the gas-phase dissociative ionization e⁻ + Te(OH)(OiPr) → Te(OH) + OiPr⁺ (rearranged) + 2 e⁻ was studied in ωB97M-V//ωB97X-D3(BJ) (remark: not checked against measurements), where its thermodynamic threshold energy at 0 K equals 7.96 eV.